{"compound": "Li2CdSnS4", "space_group": "Pmn21", "method": "DD-r2SCANH with spin-orbit coupling", "minimum direct energy gap less the fundamental gap with the dielectric-dependent hybrid DD-r²SCANH [eV]": 0.00}
{"compound": "ilmenite-type TlSbO3", "method": "DD-r2SCANH with spin-orbit coupling", "minimum direct energy gap less the fundamental gap with the dielectric-dependent hybrid DD-r²SCANH [eV]": 0.25}
{"compound": "CsNaAg2Te2", "space_group": "P-6m2", "method": "DD-r2SCANH with spin-orbit coupling", "minimum direct energy gap less the fundamental gap with the dielectric-dependent hybrid DD-r²SCANH [eV]": 0.00}
{"compound": "CsRbPa2S6", "space_group": "Fm-3m", "method": "DD-r2SCANH with spin-orbit coupling", "minimum direct energy gap less the fundamental gap with the dielectric-dependent hybrid DD-r²SCANH [eV]": 0.00}